At the RPBE on rescaled r2SCAN geometries level, a freestanding [110]-oriented nanowire, 1.46 nm in diameter, of nickel monoaluminide in Pm-3m (wire stoichiometry Al29Ni29, 58 atoms in the 1D unit cell) (remark: not checked against measurements) shows an energy per atom relative to the bulk crystal at 0 K of 0.390 eV/atom and an effective surface energy γ_eff at 0 K (excess energy per nominal area) of 1.88 J/m^2.
At the RPBE on rescaled PBEsol geometries level, a free-standing 0.69 nm thick (100) film of Co in Fm-3m (4 atomic layers) (remark: not checked against measurements) shows an energy per atom relative to the bulk crystal at 0 K of 0.432 eV/atom and an effective surface energy γ_eff at 0 K (excess energy per nominal area) of 2.19 J/m^2.
According to r2SCAN, a freestanding [0001]-oriented nanowire, 0.65 nm in diameter, of niobium disilicide in P6_222 (wire stoichiometry Nb5Si10, 15 atoms in the 1D unit cell) (remark: not checked against measurements; partly reconstructed from the ideal cut) has an energy per atom relative to the bulk crystal at 0 K of 1.092 eV/atom and an effective surface energy γ_eff at 0 K (excess energy per nominal area) of 1.95 J/m^2.
According to PBEsol on rescaled r2SCAN geometries, a freestanding [001]-oriented nanowire, 0.78 nm in diameter, of titanium aluminide in P4/mmm (indices of the four-atom cell, 12 atoms per repeat, as Al6Ti6) (remark: not checked against measurements) has an energy per atom relative to the bulk crystal at 0 K of 1.170 eV/atom and an effective surface energy γ_eff at 0 K (excess energy per nominal area) of 2.29 J/m^2.